Computed values

We ran GGA-PBEsol on cubic zinc-blende GaN with 4.17% of the cations substituted by Be and 4.17% by Ti (no applied stress, one SQS realization with cell contents Ga44Be2Ti2N48) (remark: not checked against measurements) and found that its a-axis lattice constant is 4.482 angstrom. We ran GGA-PBEsol on polar Pca2₁ ZrO2 with cation-site Al and anion-site Cl fractions of 6.25% and 3.12% respectively (no applied stress, one SQS realization with cell contents Zr30Al2O62Cl2) (remark: not checked against measurements) and found that its a-axis lattice constant is 5.309 angstrom, its lattice constant b is 5.056 angstrom and its unit-cell edge c is 5.086 angstrom. We ran HSE on Mg/W co-substituted Pca2₁ HfO2 (Mg on 3.12% of cation sites, W on 3.12% of cation sites) (no applied stress, one SQS realization with cell contents Hf30MgWO64) (remark: not checked against measurements) and found that its a-axis lattice constant is 5.244 angstrom, its lattice constant b is 5.026 angstrom and its unit-cell edge c is 5.057 angstrom. We ran HSE on polar orthorhombic (space group No. 29) Hf0.5Zr0.5O2 with Sr on 3.12% of cation sites, compensating V_O on 1.56% and uncompensated V_O on 3.12% of O sites (no applied stress, one SQS realization with cell contents Zr16Hf15SrO61) (remark: not checked against measurements) and found that its a-axis lattice constant is 5.245 angstrom, its lattice constant b is 5.056 angstrom and its unit-cell edge c is 5.093 angstrom. We ran DFT-LDA on strontium and germanium co-doped AlN, rocksalt phase, at 8.33% and 8.33% of the cation sites, respectively (no applied stress, one SQS realization with cell contents Al40Sr4Ge4N48) (remark: not checked against measurements) and found that its a-axis lattice constant is 4.148 angstrom. When zinc blende AlN with In on 16.7% of the cation sites and Gd on 16.7% of the cation sites (stress-free, one quasi-random Al32In8Gd8N48 cell) is calculated with GGA-PBEsol (remark: not checked against measurements), the a-axis lattice constant is 4.621 angstrom. We ran DFT-LDA on perovskite BaTiO3 with 6 La for Ba and 6 Al for Ti in 8 formula units (one quasi-random cell, stress-free, space group Ama2, pseudocubic axes a ≤ b ≤ c) (remark: not checked against measurements) and found that its a-axis lattice constant is 3.793 angstrom, its lattice parameter b is 3.804 angstrom, its cell parameter along the c axis is 3.804 angstrom, its V_cell/Z is 54.88 Å3, its average M–X–M angle between connected octahedra is 171.1 ° and its maximum deviation of the cell angles from 90° is 0.1 °. We ran r2SCAN+rVV10 on cubic zinc-blende GaN with 4.17% of the cations substituted by Mg and 2.08% by Ta (no applied stress, one SQS realization with cell contents Ga45Mg2TaN48) (remark: not checked against measurements) and found that its a-axis lattice constant is 4.506 angstrom.